First-principles data

With r2SCAN+rVV10, we obtain for Ag2Se (silver selenide) (#129) a hole mass (in the ab plane) of 0.38 m_e and a hole mass (along c) of 0.51 m_e. Experimentally, Ag2Se (P212121) has a hole mass of 0.54 m_e. With r²SCAN, we obtain for Ca3Co4As4 (calcium cobalt arsenide) (#217) a quadrupole coupling size (Co) of 5.24 MHz, a highest NQR line (Co) of 1.12 MHz, a field gradient Vzz (As) of -6.74 ×10²¹ V/m², a field gradient's asymmetry (As) of 0.00, a quadrupole coupling size (As) of 50.7 MHz and a highest NQR line (As) of 25.3 MHz.